Crystal, Space group, Case, Method, Minimum Na–Se interatomic distance in charge state +1 [Å]
rock-salt PbSe, Fm-3m, interstitial Na, DD-RSH-CAM, 2.76